Calculated properties

Compound  Space group  Case  Method  Remark  Magnetic moment [μB/atom]  measured
V(001) slab  Im-3m, no. 229  5.9-Å-thick slab  DFT (PBEsol)  -  0.36  -
Ni3Pd3AgBi  Amm2, no. 38  -  r2SCAN+SOC  -  0.19  -
Ti4CuAg5  Amm2  -  DFT (PBEsol)  -  0.24  -
Rb2AgNiF6(110) slab  Fm-3m, no. 225  8.9-Å-thick slab  r2SCAN meta-GGA  -  0.10  -
Zr5Fe4Rh  P4/mmm, no. 123  -  DFT-LDA  -  0.09  -
U2CoPtSn  Pmc2_1, no. 26  -  rVV10  -  0.66  -
NaRuF6  C2, no. 5  -  r2SCAN meta-GGA  -  0.38  -
ScMnPt2  I4/mmm, no. 139  -  TM  -  1.09  -
Ca3NiMnO6  R-3c  -  r2SCAN meta-GGA  not the ground state  0.45  -
Ir2BiO6(11-20) slab  P-31m, no. 162  5.3-Å-thick slab  HISS  not the ground state  0.11  -
Mn3Ge  R-3m, no. 166  -  r2SCAN+rVV10  -  2.32  Mn3Ge (D0_22, I4/mmm): saturation moment per atom 0.23 μB (298 K, composition Mn3.4Ge)
Co4Pt2Cu(11-20) slab  R-3m, no. 166  5.2-Å-thick slab  DFT (PBEsol)  -  1.14  -
Fe7Co(100) slab  I4/mmm, no. 139  4.0-Å-thick slab  r2SCAN meta-GGA  -  2.69  -
Rb2NaMnO4  P21/m  -  DFT (PBEsol)  -  0.25  -
Hf3MnIr2(110) slab  P4/mmm, no. 123  9.2-Å-thick slab  r2SCAN meta-GGA  -  0.28  -
FeCo4Al3  P4/mmm  -  PBEsol+SOC  -  0.64  -
Ir2Co  C2/m  (100) surface, 14.0 Å film  DFT (PBEsol)  -  0.59  -
Fe3Pt2Ni(100) slab  C2/m, no. 12  12.8-Å-thick slab  TASK  -  1.83  -
V2Pt3Se5Te5  Cm  -  rVV10  -  0.14  -
MnHfF6  R-3  -  HISS  -  0.62  -
LiMnF4  P2_1/c, no. 14  -  r2SCAN meta-GGA  -  0.67  -
Fe2BiSb3F16  Cm, no. 8  -  DFT (PBEsol)  -  0.36  -
La3FeAu(010) slab  C2/m, no. 12  7.7-Å-thick slab  DFT (PBEsol)  -  0.00  -
Rh4Ni5  I4/mmm  (100) surface, 11.6 Å film  HSE06 hybrid DFT  -  1.09  -